Simulation summary

With r²SCAN+rVV10, we obtain for the reaction Hf(NMe2)4 → C8H23HfN4* + H* (by C-H scission; Hf(NMe2)4 = tetrakis(dimethylamido)hafnium) at a full inhibitor layer of HCOOH (bound by HCOOH → CHO2* + ½ H2; 6.7 per nm²) on pristine Cu(111) (1.48 nm² cell) (remark: an unconfirmed saddle; the inhibitors move aside, over an unknown barrier) a transition-state Bader charge of the reacting C atom of 0.54 e and a transition-state Bader charge of the reacting H atom of -0.11 e.

With r²SCAN+rVV10, we obtain for the reaction Me* → CH2* + H* (ligand's decomposition on a metal; following CH4 → Me* + H) on bare Mo(110) surface (1.12 nm² cell) a transition-state Bader charge of the reacting C atom of -0.69 e and a transition-state Bader charge of the reacting H atom of -0.21 e.

With r²SCAN+rVV10, we obtain for the reaction Hf(NMe2)4 → C8H23HfN4* + H* (by C-H scission; Hf(NMe2)4 = tetrakis(dimethylamido)hafnium) at a full inhibitor layer of pyridine (bound by pyridine → C5H4N* + ½ H2; 4.7 per nm²) on pristine W(110) (1.48 nm² cell) (remark: the inhibitors move aside, over an unknown barrier) a transition-state Bader charge of the reacting C atom of 0.32 e and a transition-state Bader charge of the reacting H atom of -0.26 e.

With r²SCAN+rVV10, we obtain for the reaction RuCpEt(CO)2 → Ru(C5H5)Et(CO)* + CO* (RuCpEt(CO)2 = dicarbonyl(cyclopentadienyl)(ethyl)ruthenium) at a full inhibitor layer of aniline (bound by aniline → C6H6N* + ½ H2; 1.9 per nm²), less one molecule per cell, on bare Ru(0001) (1.57 nm² cell) a transition-state Bader charge of the reacting C atom of 0.71 e.

With r²SCAN+rVV10, we obtain for the reaction O-Sn(NMe2)3* + OH → O-Sn(NMe2)2(NMeCH2)* + H2O (hydrogen abstraction by a radical; following O-H* + Sn(NMe2)4 → O-Sn(NMe2)3* + HNMe2; the grafted Sn is bonded to one O of the surface) on α-cristobalite SiO₂(101) with 4.9 Q3 silanols (single Si-OH) per nm² (1.63 nm² cell) a transition-state Bader charge of the reacting C atom of 0.28 e, a transition-state Bader charge of the reacting H atom of 0.40 e and a transition-state Bader charge of the reacting O atom of -1.16 e.

With r²SCAN+rVV10, we obtain for the reaction Cl* + H* → HCl(g) (recombinative desorption) at an atom of a step's edge and a top atom bonded to it (Si-Cl and C-H) on otherwise H-covered 4H-SiC(000-1) with bilayer steps (2.62 nm² cell) (remark: the saddle may be that of another motion) a transition-state Bader charge of the reacting C atom of -2.79 e, a transition-state Bader charge of the reacting Si atom of 2.74 e, a transition-state Bader charge of the reacting H atom of 0.31 e and a transition-state Bader charge of the reacting Cl atom of -0.29 e.

With r²SCAN+rVV10, we obtain for the reaction Hf(NMe2)4 → C8H23HfN4* + H* (by C-H scission; Hf(NMe2)4 = tetrakis(dimethylamido)hafnium) at a full inhibitor layer of trimethoxy(propyl)silane (bound by Si(nPr)(OMe)3 → SiC6H15O3* + ½ H2; 1.8 per nm²), less one molecule per cell, on pristine Pt(111) (1.67 nm² cell) a transition-state Bader charge of the reacting C atom of 0.25 e and a transition-state Bader charge of the reacting H atom of 0.06 e.

With r²SCAN+rVV10, we obtain for the reaction EtOH → C2H5O* + H* (by C-H scission, on the surface's metal atoms; EtOH = ethanol) on bare TiN(100) surface (1.16 nm² cell) a transition-state Bader charge of the reacting C atom of -0.25 e and a transition-state Bader charge of the reacting H atom of -0.21 e.

With r²SCAN+rVV10, we obtain for the reaction [C4H7O]H* + RuO4 → [C4H7O]ORuO2(OH)* at a full inhibitor layer of butanal (bound by butanal → C4H8O*; 0.9 per nm²) on amorphous Si₃N₄ with 4.3×10¹⁴ cm⁻² NH₂ and 4.3×10¹⁴ cm⁻² NH (1.16 nm² cell) (remark: one patch of a glass that a learned potential made; the slab has a lower form) a transition-state Bader charge of the reacting C atom of 1.04 e and a transition-state Bader charge of the reacting H atom of 0.21 e.

With r²SCAN+rVV10, we obtain for the reaction N-AlMe2* + NH2 → N-AlMe(CH2)* + NH3 (hydrogen abstraction by a radical; following N-H* + AlMe3 → N-AlMe2* + CH4; the grafted Al is bonded to one N and one NH2 of the surface) on AlN(101̄0) slab whose top Al atoms each carry one NH₂ and whose top N atoms each carry one H (0.93 nm² cell) (remark: charges from the smooth valence density) a transition-state Bader charge of the reacting carbon atom of -0.73 e, a transition-state Bader charge of the reacting hydrogen atom of 0.20 e and a transition-state Bader charge of the reacting nitrogen atom of -0.99 e.